{"compound": "tetragonal polymorph of ZrO₂ (P42/nmc) with 3.12% of its cation sites taken by Mg and 3.12% by Mo", "system": "no applied stress, one SQS realization with cell contents Zr₃₀MgMoO₆₄", "method": "HSE06", "remark": "the same calculation in r2SCAN+rVV10 missed its lab check", "εr^S (static, mean)": 46.3, "lowest eigenvalue of the clamped static dielectric tensor": 19.9, "median principal value of the static relative permittivity tensor, constant strain": 58.1, "maximum principal value of the clamped static dielectric tensor (constant strain)": 61.0}
{"compound": "polar orthorhombic (Pca21) Hf0.5Zr0.5O2 with Sc on 3.12% of the cation sites and P on 3.12% of the cation sites", "system": "stress-free, one quasi-random Hf15Zr15ScPO64 cell", "method": "r2SCAN+rVV10", "εr^S (static, mean)": 23.1, "εa at fixed strain (static, long axis)": 20.0, "strain-clamped static dielectric constant εbb": 24.2, "κ along the polar axis c (static, fixed strain)": 25.2}
{"compound": "rutile cell of 16 TiO₂ formula units with 2 Ti replaced with Er and 1 O atom removed", "system": "lowest-energy configuration found, relaxed to zero stress, space group P1, ideal rutile axes with a ≤ b, single domain at 0 K and constant strain", "method": "PBEsol", "remark": "the same calculation in r2SCAN+rVV10 missed its lab check; the rutile cell can't hold a distortion that may lower it; the cell is polar, so this may be a frozen ferroelectric's response; undoped rutile TiO2 comes out much too soft", "average total (electronic + ionic) dielectric constant": 90.8, "static dielectric constant ε0 in the a direction": 68.7, "εb(0)": 64.0, "static permittivity εc": 140}
{"compound": "m-phase ZrO₂ (P21/c) containing indium at 3.12% and niobium at 3.12% of all cations", "system": "no applied stress, one SQS realization with cell contents Zr₃₀InNbO₆₄", "method": "r²SCAN", "εr^S (static, mean)": 20.5, "lowest eigenvalue of the clamped static dielectric tensor": 16.7, "median principal value of the static relative permittivity tensor, constant strain": 21.4, "maximum principal value of the clamped static dielectric tensor (constant strain)": 23.2}
{"compound": "polar orthorhombic (Pca21) Hf₀.₅Zr₀.₅O₂ with Pb on 9.38% of the cation sites and compensating vacancies on 4.69% of the O sites", "system": "no applied stress, one SQS realization with cell contents Zr₁₅Hf₁₄Pb₃O₆₁", "method": "LDA", "εr^S (static, mean)": 25.3, "εa at fixed strain (static, long axis)": 22.3, "strain-clamped static dielectric constant εbb": 24.6, "κ along the polar axis c (static, fixed strain)": 29.0}
{"compound": "tetragonal (P42/nmc) ZrO2 with Y on 12.5% of the cation sites, Ge on 6.25% of the cation sites and compensating vacancies on 3.12% of the O sites", "system": "stress-free, one quasi-random Zr26Y4Ge2O62 cell", "method": "LDA", "remark": "the same calculation in r2SCAN+rVV10 missed its lab check", "εr^S (static, mean)": 33.5, "lowest eigenvalue of the clamped static dielectric tensor": 26.8, "median principal value of the static relative permittivity tensor, constant strain": 33.5, "maximum principal value of the clamped static dielectric tensor (constant strain)": 40.2}
{"compound": "polar orthorhombic (Pca21) ZrO2 with Ga on 6.25% of the cation sites and compensating vacancies on 1.56% of the O sites", "system": "(111) film at +2% biaxial strain, one quasi-random Zr30Ga2O63 cell", "method": "LDA", "remark": "not checked against measurements", "εr^S (static, mean)": 30.7, "static dielectric constant perpendicular to the film plane at constant strain": 34.1, "one third of the trace of the optical dielectric tensor": 5.41, "εa at fixed strain (static, long axis)": 21.7, "strain-clamped static dielectric constant εbb": 30.8, "κ along the polar axis c (static, fixed strain)": 39.7}
{"compound": "polar orthorhombic (Pca21) Hf0.5Zr0.5O2", "system": "(001) film at -1% biaxial strain, one quasi-random Hf16Zr16O64 cell", "method": "r2SCAN+rVV10", "remark": "not checked against measurements", "εr^S (static, mean)": 22.0, "static dielectric constant perpendicular to the film plane at constant strain": 23.2, "one third of the trace of the optical dielectric tensor": 4.90, "εa at fixed strain (static, long axis)": 19.4, "strain-clamped static dielectric constant εbb": 23.5, "κ along the polar axis c (static, fixed strain)": 23.2}
{"compound": "orthorhombic Pca2_1 Hf₀.₅Zr₀.₅O₂ with Gd and Ge on 12.5% and 6.25% of the cation sites and compensating V_O on 3.12% of the O sites", "system": "no applied stress, one SQS realization with cell contents Hf₁₃Zr₁₃Gd₄Ge₂O₆₂", "method": "HSE06", "εr^S (static, mean)": 23.3, "εa at fixed strain (static, long axis)": 20.6, "strain-clamped static dielectric constant εbb": 24.5, "κ along the polar axis c (static, fixed strain)": 25.0}
{"compound": "monoclinic (P21/c) Hf0.5Zr0.5O2 with Ca on 6.25% of the cation sites and compensating vacancies on 3.12% of the O sites", "system": "stress-free, one quasi-random Hf15Zr15Ca2O62 cell", "method": "PBEsol", "εr^S (static, mean)": 19.0, "lowest eigenvalue of the clamped static dielectric tensor": 15.9, "median principal value of the static relative permittivity tensor, constant strain": 20.0, "maximum principal value of the clamped static dielectric tensor (constant strain)": 21.0}
{"compound": "perovskite compound GdScO₃", "system": "film with -3% equibiaxial strain in the (001) plane, P21/m symmetry, axes apc ≤ bpc, monodomain, cell fully clamped, 0 K", "method": "LDA", "remark": "not checked against measurements", "average total (electronic + ionic) dielectric constant": 25.8, "static out-of-plane permittivity": 30.4, "static dielectric constant ε0 in the a direction": 19.0, "εb(0)": 28.2, "static permittivity εc": 30.3}
{"compound": "Gd-doped, O-deficient anatase TiO₂ (2 Gd_Ti + 1 V_O in 8 f.u.)", "system": "lowest-energy arrangement identified, zero stress, space group P1, ideal anatase setting with a ≤ b, monodomain, clamped (constant-strain) response at 0 K", "method": "PBEsol", "remark": "the same calculation in r2SCAN+rVV10 missed its lab check; the anatase cell is probably only metastable; the anatase cell is partly reconstructed", "average total (electronic + ionic) dielectric constant": 22.5, "static dielectric constant ε0 in the a direction": 23.0, "εb(0)": 20.5, "static permittivity εc": 23.9}
{"compound": "monoclinic (P21/c) ZrO2 with Ca on 9.38% of the cation sites and compensating vacancies on 4.69% of the O sites", "system": "stress-free, one quasi-random Zr29Ca3O61 cell", "method": "LDA", "εr^S (static, mean)": 18.6, "lowest eigenvalue of the clamped static dielectric tensor": 16.3, "median principal value of the static relative permittivity tensor, constant strain": 19.1, "maximum principal value of the clamped static dielectric tensor (constant strain)": 20.4}
{"compound": "P21/c monoclinic phase of Hf₀.₅Zr₀.₅O₂ with Sc dopants at 6.25% of cation sites and charge-neutralizing O vacancies at 1.56% of sites", "system": "Hf₁₅Zr₁₅Sc₂O₆₃ SQS supercell, one configuration, matched to the polar phase's (111) plane at +1% biaxial strain, own lowest-energy orientation", "method": "PBEsol", "remark": "not checked against measurements", "εr^S (static, mean)": 20.2, "static κ normal to the film at fixed strain, with the long axis about 55° and the 2-fold axis about 55° off the film normal and the normal in the obtuse angle": 21.0, "one third of the trace of the optical dielectric tensor": 5.27, "lowest eigenvalue of the clamped static dielectric tensor": 17.6, "median principal value of the static relative permittivity tensor, constant strain": 21.1, "maximum principal value of the clamped static dielectric tensor (constant strain)": 22.0}
{"compound": "monoclinic (P21/c) HfO2 with Al on 12.5% of the cation sites and Ta on 12.5% of the cation sites", "system": "stress-free, one quasi-random Hf24Al4Ta4O64 cell", "method": "PBEsol", "εr^S (static, mean)": 19.4, "lowest eigenvalue of the clamped static dielectric tensor": 16.1, "median principal value of the static relative permittivity tensor, constant strain": 20.1, "maximum principal value of the clamped static dielectric tensor (constant strain)": 21.8}
{"compound": "8-formula-unit SrTiO₃ perovskite supercell with 4 La substituted for Sr and 4 Sc for Ti", "system": "single stress-free SQS, space group P1, pseudocubic axes a ≤ b ≤ c, single-domain response at 0 K and constant strain", "method": "LDA", "remark": "the same calculation in r2SCAN+rVV10 missed its lab check; the cell is polar, so this may be a frozen ferroelectric's response; omits the quantum motion that keeps real SrTiO3 non-polar", "average total (electronic + ionic) dielectric constant": 58.6, "static dielectric constant ε0 in the a direction": 56.1, "εb(0)": 68.7, "static permittivity εc": 51.1}